| Crystal | Symmetry | Case | Method | Remark | Result |
|---|---|---|---|---|---|
| gas-phase dissociation MoCl2(OEt) → MoCl2 + OEt | - | - | PBE0-D3(BJ)//ωB97X-D3(BJ) | not checked against measurements; a structure keeps a stray imaginary mode | bond dissociation energy D_0 3.73 eV |
| amorphous form of In$_{2}$O$_{3}$ | - | In atom (neighbours O at 2.04, 2.08, 2.19, 2.19 and 2.33 Å; nearest metal In at 3.17 Å; 2.91 Å from the defect) at interstitial H (charge +1; as a hydroxyl; nearest metals In at 2.6 Å, In at 2.8 Å, In at 2.9 Å, In at 3.2 Å and In at 3.3 Å) | LAK on r²SCAN geometries | such values missed their lab check, which had only other elements; a learned potential made the glass; the sign means little, as η is near 1 | ¹¹⁵In nuclear quadrupole coupling constant (C_Q) -231 MHz; asymmetry η$_{Q}$ of the quadrupole coupling tensor 0.97 |
| Mn–Ge pair (neutral atoms, isolated) | - | lowest electronic state found, classical scattering, repulsive part of the potential, vs. center-of-mass energy | scalar-relativistic CCSD(T) | not checked against measurements; less sure, as one determinant describes the pair poorly | MTCS at 100 eV 3.69 Å²; MTCS at 300 eV 2.26 Å² |
| bare Ru(0001) slab | - | reaction HfCp(NMe2)3 → C11H22HfN3* + H* (by C-H scission; HfCp(NMe2)3 = (cyclopentadienyl)tris(dimethylamido)hafnium) at a full inhibitor layer of bis(dimethylamino)dimethylsilane (bound by SiMe2(NMe2)2 → SiC6H17N2* + ½ H2; 1.9 per nm²), less one molecule per cell,, cell footprint 1.57 nm² | r²SCAN+rVV10 | not checked against measurements | apparent activation energy relative to the separated reactants -1.23 eV; ΔE‡ (from the adsorbed state) 0.56 eV; ΔE$_{TS}$ = E$_{TS}$(with inhibitor) − E$_{TS}$(without inhibitor), best site on each surface 1.82 eV; reaction energy from the separated reactants to the adsorbed products -2.14 eV |
| CH$_{3}$C(N)NC(CH$_{2}$)CH$_{2}$* dissociation into CH$_{2}$C(CH$_{2}$)N* and CH$_{3}$CN* on Cu(111) | - | - | optB88-vdW//rev-vdW-DF2 | not checked against measurements | reaction energy for separately adsorbed reactants and products 1.04 eV |
| gas-phase electron-impact dissociative ionization e + BeBr$_{2}$ → BeBr⁺ + Br + 2e | - | - | r²SCAN-D4//ωB97X-D3(BJ) | not checked against measurements | minimum energy thermochemically required for the reaction at 0 K 13.36 eV |
| Nb$_{5}$Te$_{4}$ | I4/m | r2SCAN-optimized geometry | LAK | - | areal ballistic conductance for transport normal to the (001) plane 0.407 ×10¹⁵ S/m²; areal ballistic conductance for transport normal to the (100) plane 0.277 ×10¹⁵ S/m²; areal ballistic conductance for transport normal to the (110) plane 0.279 ×10¹⁵ S/m²; areal ballistic conductance for transport normal to the (101) plane 0.392 ×10¹⁵ S/m²; areal ballistic conductance for transport normal to the (111) plane 0.380 ×10¹⁵ S/m² |
| silicon nitride cluster model Si(NH$_{2}$)$_{2}$F-N(SiH$_{3}$)$_{2}$ in the second intermediate state of its Si–N bond-breaking reaction with H$_{3}$PO$_{4}$ in water | - | 3 further explicit waters, etchant at 1 mol/L, associative path; at this point: adduct | B3LYP-D4/C-PCM | - | internuclear distance of the scissile Si–N bond to the leaving group 1.729 Å; d(Si–O) of the new bond 1.648 Å; angle subtended at the central atom by the added group and the leaving group 113 deg |